compound, method, remark, activation barrier from the adsorbed reactant [eV]
CH3C(CH3)CH3* → CH3C(CH2)CH3* + H* on Al/Ru-terminated RuAl(110), r2SCAN+rVV10//rev-vdW-DF2, the same calculation in rev-vdW-DF2 missed its lab check; the slab's lower magnetic state isn't used, 0.01